{"formula": "trigonal MgCd3Hg2Te6 (magnesium cadmium mercury telluride)", "sg": "#156", "case": "Ag_Cd center (site 1 of 3), 1 in 9", "xc": "PBEsol", "substitution energy E_sub [eV]": 1.11}
{"formula": "CuCrS2", "sg": "R3m", "case": "(11-20) surface, 3.5 Å film", "xc": "SCAN", "magnetization M [μB per atom]": 0.75}
{"formula": "tetragonal HfZr4C4 (hafnium zirconium carbide)", "sg": "#87", "case": "(100) slab, 11.1 Å film", "xc": "r2SCAN", "avg. NN distance rNN [angstrom]": 2.211, "film thickness (nucleus to nucleus) [angstrom]": 10.25, "smallest interatomic separation [angstrom]": 2.086}
{"formula": "orthorhombic Y-Cu-Zn compound YCu2Zn(100)", "sg": "#62", "case": "6.8 Å film", "xc": "MACE-MPA-0 (machine-learned potential)", "surface energy σ [J/m2]": 1.25}